Simulation summary

| crystal | theory | remark | log10 of the rate constant of the forward reaction in s⁻¹ at 200 °C | log10 of the rate constant of the forward reaction in s⁻¹ at 300 °C | log10 of the rate constant of the forward reaction in s⁻¹ at 400 °C | log10 of the backward rate constant in site⁻¹ s⁻¹ at 300 °C and unit coverages | log10 of the reaction probability per incident gas molecule at 300 °C |
|---|---|---|---|---|---|---|---|
| reaction NbH3Cp2* → NbH2Cp2* + H* on Si-terminated NbSi2(10-12) | harmonic transition-state theory on r2SCAN+rVV10//rev-vdW-DF2 | the same calculation in rev-vdW-DF2 missed its lab check on barriers; the surface itself rearranges | 10.6 | 10.9 | 11.1 | 0.7 | 0.0 |
| dissociation of adsorbed HCHO into HCO* and H* on Si-terminated C54 TiSi₂(111) | harmonic transition-state theory on r2SCAN+rVV10//rev-vdW-DF2 | the same calculation in rev-vdW-DF2 missed its lab check on barriers | 2.9 | 4.6 | 5.9 | 6.6 | 0.0 |